Computed values

r2SCAN run on Cl substituting for Cu at the metastable form of the Σ5 (310)[001] symmetric tilt grain boundary in θ-CuAl2, one solute atom per 0.91 nm² (remark: not checked against measurements; a lower structure may exist; may depend strongly on the coverage) finished: free-surface segregation energy from its most stable form, off the lattice sites beside an empty Cu site, in bulk CuAl2 (negative if bound) (solute at its most stable site on either fracture surface) = -4.01 eV